First-principles data

1. TiVO4 (Cmmm), (100) surface, 9.8 Å film: GGA-PBE magnetic moment 0.17 μB/atom
2. Pd-Ni compound PdNi (#166), (10-10)-oriented surface, 3.8 Å film: DFT-LDA magnetic moment 0.58 μB/atom
3. MgP2TiS6 (C2), sheet, 2 layers: PBE+rVV10L (remark: not the ground state) magnetic moment 0.18 μB/atom
4. Co-Pt compound CoPt, (11-20) film, about 8 Å thick ({110} on the underlying cubic axes): optB88-vdW magnetic moment 1.12 μB/atom
5. Cr3Te (Fm-3m), (110) surface, 6.3 Å film: DFT-LDA (remark: doubtful) magnetic moment 0.47 μB/atom
6. Co-Ni-Al compound CoNi2Al3 (#65): GGA-PBE magnetic moment 0.05 μB/atom
7. titanium niobium oxide TiNbO4 (#119): HSE03 magnetic moment 0.15 μB/atom
8. Ni-Zn compound NiZn, (110) film, about 8 Å thick, with Pt for the outermost Zn: GGA-PBE (remark: doubtful) magnetic moment 0.10 μB/atom
9. Ta3Mn3Sn2 (P-6m2): LAK magnetic moment 1.16 μB/atom
10. Pd-Ni compound PdNi3 (#11), (010)-oriented surface, 5.4 Å film: GGA-PBEsol magnetic moment 0.62 μB/atom
11. GeCrTe3, sheet: MS2 magnetic moment 0.60 μB/atom
12. zirconium cobalt nickel silicide Zr2CoNi3Si4 (#21): r²SCAN+rVV10 magnetic moment 0.14 μB/atom
13. nickel (#225), (311)-oriented surface, 14.5 Å film: DFT-LDA magnetic moment 0.60 μB/atom
14. CdCl2-type cobaltous chloride: HSE03 magnetic moment 1.00 μB/atom
15. Ti3CuAl2 (P2/m), (001) surface, 6.8 Å film: GGA-PBEsol magnetic moment 0.00 μB/atom
16. manganese titanium antimonide MnTiSb2 (#164), (11-20)-oriented surface, 4.0 Å film: DFT-LDA magnetic moment 1.07 μB/atom
17. CoCu (P-6m2), (11-20) surface, 6.1 Å film: GGA-PBEsol magnetic moment 0.84 μB/atom
18. Pd-Ni compound Pd2Ni3 (#12), (100)-oriented surface, 11.2 Å film: GGA-PBE magnetic moment 0.57 μB/atom
19. aluminium, (0001) film, about 7 Å thick, with Co for the outermost Al: GGA-PBEsol (remark: doubtful) magnetic moment 0.51 μB/atom
20. beta-NiMn, (110)-oriented surface, 10.1 Å film: GGA-PBEsol magnetic moment 2.17 μB/atom
21. Mn-Co-Ni compound Mn2CoNi (#123), (110)-oriented surface, 4.0 Å film: GGA-PBEsol magnetic moment 2.12 μB/atom
22. Ti3VO8 (C2/m): GGA-PBEsol magnetic moment 0.08 μB/atom
23. CuZnO2, (110) film, about 8 Å thick ({110} on the underlying tetragonal axes), with Ge for the outermost Cu: optB88-vdW (remark: doubtful: the run may have ended in a false, metastable or unconverged electronic or spin state) magnetic moment 0.00 μB/atom
24. L10 iron palladium (#123): BLYP magnetic moment 1.61 μB/atom [experimental value: FePd (disordered fcc, Fm-3m): saturation moment per atom = 1.5 μB (298 K, atomically disordered)]